We ran PBE on the (001) surface of SrCaSi in Pnma (18.0 Å film) and found that its ionization potential is 1.57 eV.